r2SCAN meta-GGA run on K3PdHg2 (Immm), (010) surface (remark: perhaps lowered by a distortion) finished: surface energy = 0.13 J/m²
HSE06+D3 run on In2GeSe4 (C2/m, monoclinic) finished: calculated least direct gap = 0.82 eV, calculated band gap with spin-orbit coupling = 0.51 eV, density = 6.12 g/cm³, energy above competing phases = 46 meV/atom
r2SCAN meta-GGA run on Sr8Ga16S31 (P1, triclinic) finished: net moment = 0.00 μB per atom
the study of doping limits (r2SCAN, against HSE06's band edges) run on InB3O6 (C2, monoclinic) finished: n-type doping limit below the conduction-band bottom = -0.39 eV, p-type doping limit above the valence-band top = 0.74 eV